Ca2GeO4(010) (Pnma)/HfZrO4(10-2) (P2_1) [ferroelectric hafnia (210)] junction by r2SCAN+rVV10 with HSE06 band edges -> ΔE_v (film relative to the substrate) 0.0903 eV, ΔE_c (film relative to the substrate) -0.177 eV